Computed values

IrGa2 [Cmcm] was studied in r2SCAN + spin-orbit coupling (remark: The undoped crystal's own electrons and holes change the coefficient by 10 μV/K or more up to 10²¹ per cm³ at 300 K, up to 10²¹ at 600 K and up to 10²¹ at 900 K, and the second set's often at heavier doping and lower temperature too. Those values hang on the overlap, and on giving electrons and holes the same relaxation time. HSE06 gives these bands no gap), where its intrinsic thermopower at 300 K with a scattering rate proportional to the density of states equals 0 μV/K, its intrinsic thermopower at 600 K with a scattering rate proportional to the density of states equals 3 μV/K and its intrinsic thermopower at 900 K with a scattering rate proportional to the density of states equals 7 μV/K.